First-principles data

silicon-rich a-SiN:H ([H] = 13 at.%, cell composition Si<sub>52</sub>N<sub>56</sub>H<sub>16</sub>), reaction Si-Si + HCl → Si-Cl + H-Si of one molecule with one Si-Si bond, at one 2.44 Å bond picked as typical, with the attacked Si bonded to 3 N and 1 Si, and the leaving Si to 3 N and 1 Si at angles of 90°, 114° and 119° to the bond, before the molecule comes by r²SCAN+rVV10 (remark: the glass is a bond-switching model) → partial charge of the attacked silicon from Bader analysis 2.32 e, Bader charge of the leaving silicon 2.27 e